DFT results

At the DFT-r2SCAN level, ZB AlN containing 16.7% calcium and 8.33% tantalum (cation basis) (σ = 0, single SQS configuration, Al36Ca8Ta4N48) (remark: not checked against measurements) shows an energy referenced to the wurtzite polymorph of 116.6 meV per formula unit.

According to DFT (LDA), halite-type AlN with scandium replacing 50% of the host cations (σ = 0, single SQS configuration, Al24Sc24N48) (remark: the same calculation in r2SCAN+rVV10 missed its lab check) has an energy referenced to the wurtzite polymorph of -204.0 meV per formula unit.

At the DFT-r2SCAN level, zinc blende Al0.75Sc0.25N with Lu on 2.08% of the cation sites (stress-free, one quasi-random Al35Sc12LuN48 cell) (remark: not checked against measurements) shows an energy referenced to the wurtzite polymorph of 105.4 meV per formula unit.

At the r2SCAN+rVV10 level, planar-constrained hexagonal h-GaN with 12.5% of the cations replaced by Ca and 12.5% by Zr (σ = 0, single SQS configuration, Ga36Ca6Zr6N48) (remark: not checked against measurements) shows an energy referenced to the wurtzite polymorph of 277.1 meV per formula unit.